| Formula | Case | Theory | Remark | Log10 of the rate of crossing the barrier in s⁻¹ (from the gas at 1 Torr, per free site, 25 °C) | Log10 of the rate of crossing the barrier in s⁻¹ (from the gas at 1 Torr, per free site, 250 °C) | Log10 of the rate of crossing the barrier in s⁻¹ (from the gas at 1 Torr, per free site, 600 °C) | Log10 of the rate constant of crossing the barrier in s⁻¹ (from the adsorbed state, 25 °C) | Log10 of the rate constant of crossing the barrier in s⁻¹ (from the adsorbed state, 250 °C) | Log10 of the rate constant of crossing the barrier in s⁻¹ (from the adsorbed state, 600 °C) |
|---|---|---|---|---|---|---|---|---|---|
| H/Si0.5Ge0.5(100)-(2×1) at a coverage of one H on each dimer atom | etch step (*Si)2(*SiH)Ge(OH) + H2O(g) → (*Si)2Ge(OH)2 + *SiH2 (H2O breaking the Ge-Si dimer bond), at the Ge that starts bonded to O at 1.81, Si at 2.40, Si at 2.42 and Si at 2.46 Å, whose 2.46 Å bond breaks, 1.22 nm² cell | transition-state theory on HSE06-D3(BJ)//r²SCAN+rVV10 | r2SCAN+rVV10 missed its lab check on barriers; one random arrangement of the alloy | -15.5 | -7.9 | -3.7 | -12.9 | -2.3 | 3.3 |
| H-terminated Si(100)-(2×1), one H per dimer atom | etch step (*Si)2(*SiH)SiH + MeOH(g) → (*Si)2(*SiH)Si(OCH3) + H2(g) (MeOH replacing H), 1.18 nm² cell | transition-state theory on HSE06-D3(BJ)//r²SCAN+rVV10 | r2SCAN+rVV10 missed its lab check on barriers | -18.4 | -9.8 | -5.1 | -12.1 | -2.0 | 3.4 |